First-principles data

When a Si vacancy near the interface of SiO2 on the (0001) and (000-1) faces of 4H-SiC (in 4H-SiC, 3.8 Å from C-face SiO2/4H-SiC(000-1) interface 2, site coordinated by 4 C) is calculated with HSE06 (remark: one site in one model; this method missed its lab check), the vertical transition level for charge -2 to -3 above the VBM of 4H-SiC is 3.33 eV, the E_relax after vertical transition (-2 → -3) is 0.39 eV, the vertical transition level for charge -3 to -2 above the VBM of 4H-SiC is 2.55 eV, the E_relax after vertical transition (-3 → -2) is 0.38 eV and the offset ΔQ of the potential energy minima in the configuration coordinate diagram, -2/-3 is 1.0 amu^½ Å.
We ran HSE06 on an O vacancy close to the interface between Al2O3 and 4H-SiC(0001) (a-Al2O3/4H-SiC(000-1) C-face, interface 2, 5.3 Å into the a-Al2O3, site bonded to 3 Al) (remark: one site in one model; a metastable level; a lower structure may be missing; this method missed its lab check; includes rebonding) and found that its vertical transition level for charge +1 to +2 above the VBM of 4H-SiC is 0.05 eV, its E_relax after vertical transition (+1 → +2) is 2.62 eV and its offset ΔQ of the potential energy minima in the configuration coordinate diagram, +2/+1 is 10.2 amu^½ Å.